crystal	space group	case	method	remark	highest zone-center phonon [cm-1]
GaAlAsSb	P3m1, No. 156	+2% biaxial strain in the (0001) plane	DFT (PBEsol)	without LO-TO splitting	308